Computed values

clean α-Al2O3(0001) slab, F atom (in F4W; bonded to W, and to Al of the surface; one of 2 alike) of the adsorbed product of the step WF5* → WF4* + F* (earlier: WF6 dissociates at its bond to F), coverage 0.73 per nm² by r2SCAN on r2SCAN+rVV10 geometries (remark: the product may have lower forms) → Bader charge of F (ground state) -0.78 e, Bader charge of F (with the core hole, counting its charge) -0.02 e, adsorbate's gain of Bader electrons with the core hole (which overstates the charge transfer) 0.31
monoclinic As2Se3, K on the As site, on the 4e site with 3 Se neighbours at a mean 2.42 Å, in the growth that favours it most, with chemical potentials relative to the elements of -2.52 eV for K and -0.34 eV for As by r2SCAN+rVV10 with HSE06 band edges (remark: not checked against measurements) → formation energy with Fermi level at valence band top (charge 0) 1.00 eV, formation energy with Fermi level at valence band top (charge -2) 3.54 eV, formation energy with Fermi level in mid gap 1.00 eV
Ti at one Si site 0.3 Å deep in the Si-terminated C49-TiSi2(021) slab, axes a < c < b by r2SCAN+rVV10 on rescaled rev-vdW-DF2 geometries (remark: the same calculation in rev-vdW-DF2 missed its lab check on pure metals; the real surface would probably be partly covered by its own adatoms) → substitution energy (Ti taken from solid Ti, Si returned to solid Si) 0.67 eV, segregation energy (from the like site 5.1 Å deep, negative if this site is favored) -0.60 eV
Ag [Fm-3m], free-standing 0.71 nm thick (111) film, 3 atomic layers, with 6.9 O atoms/nm² adsorbed in an ordered layer on the top face by RPBE on rescaled r2SCAN geometries → largest atomic magnetic moment 0.42 μB, lowest atomic magnetic moment (negative if opposed to the largest) 0.00 μB, net sum of the atomic magnetic moments (per 7-atom cell) 0.58 μB
amorphous InGaZnO4 capped with amorphous HfO2, O atom (bonded to 3 Hf at 2.06 to 2.12 Å; 3.3 Å from the defect's centre; 1.8 Å into the amorphous HfO2 from the interface) at interstitial O (charge -2; 1.1 Å into the amorphous InGaZnO4 from the interface) in a stack by HSE06 ΔSCF (remark: atoms' shifts narrowly missed their lab check; one small model of the interface; includes a wider rearrangement of the stack; atoms move off their sites) → core-level O 1s binding-energy shift (relative to the same atom without the defect) -0.45 eV
third reaction intermediate for H2PO4⁻-induced rupture of the Si-N bond in a Si(NH2)2F-N(SiH3)2 cluster representing silicon nitride, in aqueous solution, 3 further explicit waters, etchant at 1 mol/L, associative path; at this point: adduct by B3LYP-D4/C-PCM → Si-N distance (bond to the leaving group) 1.831 Å
4H-SiC, complex of As on the Si site and Mg on the Si site, 4H polytype, charge -1, C1 symmetry by r2SCAN (remark: the structure may be metastable in r2SCAN) → mean distance from Mg to 4 C neighbours (for the defect's Mg) 2.078 Å, net spin moment 0 μB
gas-phase protolysis Cu(dmap)2 + N2H4 → Cu(NH2NH)(dmap) + Hdmap, Hdmap: 1-dimethylamino-2-propanol, dmap: 1-dimethylamino-2-propoxide by transition-state theory with Eckart tunneling on PBE0-D3(BJ)//ωB97X-D3(BJ) (remark: the same calculation in ωB97M-V missed its lab check on rates) → log10 of the rate constant in cm³ molecule⁻¹ s⁻¹ (100 °C, high-pressure limit) -19.7, log10 of the rate constant in cm³ molecule⁻¹ s⁻¹ (200 °C, high-pressure limit) -18.0, log10 of the rate constant in cm³ molecule⁻¹ s⁻¹ (300 °C, high-pressure limit) -17.4, log10 of the rate constant in cm³ molecule⁻¹ s⁻¹ (400 °C, high-pressure limit) -17.0
Si2H6 adsorbed on Si-terminated IrSi(011) (axes b < a < c) precovered with 2.5 CH2CHCH2 per nm², 1.57 nm² cell by rev-vdW-DF2 (remark: it may split as it lands) → longest Si-H bond length within the adsorbate 1.50 Å, Si-Si bond length within the adsorbate 2.35 Å
In-Ga-O in the amorphous phase (In:Ga at. ratio 1:2), Ga atom (bonded to 6 O; 3.86 Å from the defect) at an O vacancy (charge 0; the missing O was bonded to 2 In and 1 Ga; nearest metals In at 1.6 Å, Ga at 1.8 Å, In at 2.7 Å, Ga at 3.0 Å and Ga at 3.3 Å) by HSE06 on r2SCAN geometries (remark: such values missed their lab check; a learned potential made the glass) → quadrupole coupling C_Q of ⁷¹Ga 15.2 MHz
Al4Sb3As [No. 215], Nb on the Al site, an ordered alloy by r2SCAN+rVV10 with HSE06 band edges (remark: such peaks were too low in GaN) → emission peak if radiative (electron capture at charge +1) 1.01 eV
2×1-reconstructed Si0.5Ge0.5(100) with one H on each dimer atom, modified by adding O at 0.8 per nm², recoil ejection of SiHO from the surface, kick along the outward normal to the group SiHO as a whole with ligands that it shared with its neighbours, which has 1 Si-Si, 1 Si-Ge and 1 O-Si bonds to the surface and whose Si lies 1.38 Å below the highest atom, 1.22 nm² cell at 0 K, one trajectory after a recoil of 10.59 eV by r2SCAN molecular dynamics → rise of the SiHO (at 8.12 fs) 0.530 Å, rise of the SiHO (at 17.01 fs) 1.03 Å, rise of the SiHO (at 27.51 fs) 1.51 Å, rise of the SiHO (at 41.01 fs) 2.04 Å, rise of the SiHO (at 54.51 fs) 2.52 Å, rise of the SiHO (at 71.01 fs) 3.02 Å
HfO2 [Pca21], Zr on Hf's site next to interstitial O, charge +1, spin 1/2, about C1 symmetry by DD-PBE0 on HSE06 geometries (remark: this charge is never the stable one; the electron may be partly the host's own) → net spin on all the Hf atoms 0.00 electrons, net spin on all the O atoms 1.01 electrons, net spin on all the Zr atoms -0.01 electrons
In-Ga-O in the amorphous phase (In:Ga at. ratio 1:1), O atom (bonded to 3 In and 1 Ga; 3.94 Å from the defect) at interstitial H (charge +1; as a hydroxyl; nearest metals Ga at 2.3 Å, Ga at 2.5 Å, In at 2.7 Å, In at 2.8 Å and Ga at 3.3 Å) by r2SCAN (remark: such values missed their lab check; a learned potential made the glass; includes a lasting rearrangement of the glass) → quadrupole coupling C_Q of ¹⁷O 1.29 MHz, field-gradient asymmetry η 0.26
the sixth transition state in the aqueous cleavage of the Si-N bond of Si(NH2)2(OH)-N(SiH3)2 (a cluster model of silicon nitride) by two HF, 3 further explicit waters, etchant at 1 mol/L, its parts already together, associative path; at this point: Si-N breaks by B3LYP-D4/C-PCM → Si-N distance (bond to the leaving group) 2.656 Å, magnitude of the imaginary frequency 68 cm-1
a-InGaZnO (In:Ga:Zn = 3:2:1), In atom (with a share of the trapped electrons; neighbours O at 2.25, 2.30, 2.31, 2.34 and 2.44 Å; nearest metal In at 3.09 Å; 3.0 Å from the defect) at interstitial H (charge -1; as a hydroxyl; nearest metals Ga at 2.5 Å, In at 2.7 Å, In at 2.9 Å, In at 2.9 Å and In at 3.0 Å) by LAK on r2SCAN geometries (remark: such values missed their lab check, which had only other elements; a learned potential made the glass; it may ionize in a larger cell; metals trap two of the electrons, and in HSE06 such forms are almost never as stable as charge +1; includes a lasting rearrangement of the glass) → quadrupole coupling C_Q of ¹¹⁵In -210 MHz, field-gradient asymmetry η 0.73